Calculated properties

1. (110)-oriented tetragonal CoPtCu surface [P4mm, No. 99], 5.7 Å film: WC net spin moment 0.70 Bohr magnetons per atom
2. trigonal Ba3CaIr2O9 [P-3m1, No. 164], nitrogen incorporated on the oxygen sublattice (next to 2 Ir), 11.1% N: r2SCAN DOS near E_F (about ±0.4 eV) 0.209 states/eV per atom, spin polarisation of the electronic states near the Fermi level -32.64 %, net magnetic moment of the simulation cell (spin only) 0.998 μ_B, largest single-site spin moment (m_max) 0.209 μ_B
3. La2Pt4NiGa3 [P-4m2], neutral Ni-on-Pt antisite (site 3 of 3), 30-atom cell, from the pure elements: r2SCAN ΔE_f 1.21 eV
4. cubic V7Ru [Im-3m, No. 229], manganese incorporated on the vanadium sublattice (next to 8 V), 1 in 28: GAM DOS near E_F (about ±0.4 eV) 1.275 states/eV per atom